DFT results

compound, symmetry, case, theory, computed band-gap energy [eV], experiment
zinc-blende GaAs, "F-43m, cubic", biaxially strained by +0.75% in the (001) plane, RPBE, 0.00, "unstrained GaAs (cubic, F-43m): band gap 1.42 eV (direct)"
WMoSeTe₃, "P3m1, trigonal", -, DFT-LDA, 0.60, -